Computed values

- pristine anatase TiO2(101), surface Ti atom (bonded to 5 O, and to O of the adsorbate; 0.7 Å below the adsorbate-free surface's top heavy atom) beside intact adsorbed iPrOH, coverage 0.86 per nm²: r²SCAN+rVV10 distance from Ti to its nearest bonded O neighbour 1.82 Å, largest bond length d(Ti–O) 2.07 Å, length of the Ti-O bond to the adsorbed species 2.20 Å